Task: estimate the rVV10 result for CuNi₄Pt₃ [I4/mmm] (under 15 GPa pressure).
Answer: density of states within about 0.2 eV of the Fermi level 1.558 states/eV per atom, spin polarisation near the Fermi level -43.61 % and largest spin moment on one atom 0.563 μB

Task: estimate the GW (G₀W₀@r2SCAN) result for B₂SbAs [Cm] (+1% [100] uniaxial strain).
Answer: calculated smallest direct gap 1.278 eV

Q: What does BEEF-vdW give for AlNiCo [I4mm]?
A: The orbital moment of the most magnetic element is 0.052 μB.

Task: estimate the r²SCAN result for Ga₂ZnS₂TeSe [P1] (+1.6% [001] uniaxial strain).
Answer: median energy of the optical transitions 5.520 eV, energy relative to the unstrained cell 1.441 meV/atom and uniaxial stress, positive in tension 1.264 GPa

Q: What does PBEsol give for FeMn₃Ti₄ [I4/mmm] (+0.8% [001] uniaxial strain)?
A: The volume is 12.6 Å³/atom.

Task: estimate the HSE06+D3 result for C₆H₆Se₄ [P2₁] (under 0.5 GPa pressure).
Answer: calculated smallest direct gap 1.690 eV

Task: estimate the r²SCAN result for CaSiP₂O₈ [C2/c] (-1.2% [001] uniaxial strain).
Answer: longest distance from P to its first shell of neighbours 1.554 Å and mean transverse strain 0.221 %

Q: What does PBEsol give for U₂Cs₂O₇ [C2/m] (+2.25% biaxial strain parallel to (001), zero out-of-plane strain) (remark: without LO-TO splitting)?
A: The top optical phonon is 766 cm-1.